DFT results

r2SCAN-D4/SMD//B3LYP-D4 run on breaking by HF2⁻ in the presence of NH4⁺, in water, of the Si-Si bond of an edge SiF2-Si on a ten-atom silicon cage capped with H (a (100)-face cluster model of silicon), 3 further explicit waters, etchant at 1 mol/L, its parts already together, associative path (remark: this method missed its lab check) finished: Gibbs energy of the reactant complex relative to the separated reactants (25 °C) = 21.5 kJ/mol, Gibbs energy of the first transition state relative to the separated reactants (Si-F forms, 25 °C) = 28.2 kJ/mol, Gibbs energy of the first intermediate relative to the separated reactants (adduct, 25 °C) = 7.2 kJ/mol, Gibbs energy of the second intermediate relative to the separated reactants (with the bond broken and a new group on the center, 25 °C) = 36.8 kJ/mol, Gibbs energy of the third transition state relative to the separated reactants (Si-O forms and H transfer, 25 °C) = 38.6 kJ/mol, Gibbs energy of the product complex relative to the separated reactants (25 °C) = -110.4 kJ/mol
ωB97M-V/SMD//B3LYP-D4 run on breaking of the Si–C bond in Si(OH)2F-CH2SiH3 (model cluster for SiC or SiCO) by aqueous H3PO4, 3 further explicit waters, etchant at 1 mol/L, associative path (remark: this method missed its lab check) finished: Gibbs energy of the reactant complex relative to the separated reactants (25 °C) = 26.5 kJ/mol, Gibbs energy of the first transition state relative to the separated reactants (Si-O forms, 25 °C) = 43.1 kJ/mol, Gibbs energy of the intermediate relative to the separated reactants (adduct, 25 °C) = 41.0 kJ/mol, Gibbs energy of the second transition state relative to the separated reactants (Si-C breaks and 2 H transfers, 25 °C) = 165.1 kJ/mol, Gibbs energy of the product complex relative to the separated reactants (25 °C) = -52.1 kJ/mol
PBE0-D3(BJ)/SMD//B3LYP-D4 run on oxidation of the Ge-H bond of Ge(SiH3)3-H (SiGe cluster model) by H2O2(aq) with HCl(aq), 3 further explicit waters, etchant at 1 mol/L, its parts already together, one-step oxidation (remark: this method missed its lab check) finished: Gibbs energy of the reactant complex relative to the separated reactants (25 °C) = 28.9 kJ/mol, Gibbs energy of the transition state relative to the separated reactants (Ge-O forms, H-O forms, Ge-H breaks, O-O breaks and H transfer, 25 °C) = 105.1 kJ/mol, Gibbs energy of the product complex relative to the separated reactants (25 °C) = -353.9 kJ/mol